Computed values

Compound	Method	Remark	Result
tetragonal CdSnP₂(110) on top of tetragonal KN₃(112)	r²SCAN+rVV10 with HSE06 band edges	-	valence band offset Ev(CdSnP₂) − Ev(KN₃) 2.22 eV; conduction band offset Ec(CdSnP₂) − Ec(KN₃) -2.10 eV
Pd₅In₃/AlGaAs₂(001)	r2SCAN	-	interfacial energy per unit area (γ_int) 0.80 J/m^2
In₀.₆₂₅Al₀.₃₇₅As₀.₉₃₇₅P₀.₀₆₂₅/InₓGa₁₋ₓAs (x = 0.25) (substrate: InP(001))	HSE06 + SOC	-	conduction band offset Ec(In₀.₂₅Ga₀.₇₅As) − Ec(In₀.₆₂₅Al₀.₃₇₅As₀.₉₃₇₅P₀.₀₆₂₅) -0.301 eV; valence band offset Ev(In₀.₆₂₅Al₀.₃₇₅As₀.₉₃₇₅P₀.₀₆₂₅) − Ev(In₀.₂₅Ga₀.₇₅As) -0.289 eV; calculated band gap Eg of In₀.₆₂₅Al₀.₃₇₅As₀.₉₃₇₅P₀.₀₆₂₅ 1.199 eV; calculated band gap Eg of In₀.₂₅Ga₀.₇₅As 0.609 eV
Pnma SrCaSn(001) on Fd-3m C(111)	r²SCAN+rVV10	-	closest atomic contact across the interface 2.26 Å
corundum-type Mg₄Nb₂O₉(0001) on top of rhombohedral GeSb₂Te₄(0001)	r²SCAN+rVV10 with HSE06 band edges	-	valence band offset Ev(Mg₄Nb₂O₉) − Ev(GeSb₂Te₄) -0.91 eV
tetragonal Nb₅Ge₃(110)/rhombohedral BaTiF₆(011̄2) junction	r²SCAN+rVV10	this method failed a lab check: work of separation	interfacial work of separation 1.03 J/m^2
NiGa/AlN(0001̄)	r²SCAN with HSE06 band edges	this method failed its lab check	electron barrier height 2.40 eV; hole barrier height 3.21 eV
In0.3125Ga0.6875P/In0.0625Ga0.9375As0.4375P0.5625 on GaAs(001)	HSE06 + SOC	-	conduction band offset Ec(In₀.₀₆₂₅Ga₀.₉₃₇₅As₀.₄₃₇₅P₀.₅₆₂₅) − Ec(In₀.₃₁₂₅Ga₀.₆₈₇₅P) -0.034 eV; valence band offset Ev(In₀.₃₁₂₅Ga₀.₆₈₇₅P) − Ev(In₀.₀₆₂₅Ga₀.₉₃₇₅As₀.₄₃₇₅P₀.₅₆₂₅) -0.226 eV; calculated band gap Eg of In₀.₃₁₂₅Ga₀.₆₈₇₅P 1.960 eV; calculated band gap Eg of In₀.₀₆₂₅Ga₀.₉₃₇₅As₀.₄₃₇₅P₀.₅₆₂₅ 1.701 eV